Formula	Space group	Functional	Atomic volume [Å^3/atom]
Co2Pd2Cu	I4mm	LDA	12.0
orthorhombic Al1 Co2 Cu2 Rh1	Imm2, No. 44	PET-OMat-S (machine-learned potential)	12.5